[Ge(H3SiO4)(OH)3]⁰(aq), tetrahedral, singlet, ligand bound by 1 O, protonated at O ×3; ligand, in any protonation state: silicate
functional: B3LYP-D4/C-PCM with 12 explicit outer waters
mean bond length from Ge to the ligand's O: 1.765 Å
mean bond length from Ge to hydroxide: 1.771 Å
number of hydrogen bonds donated to the outer waters: 6
number of hydrogen bonds accepted from the outer waters: 5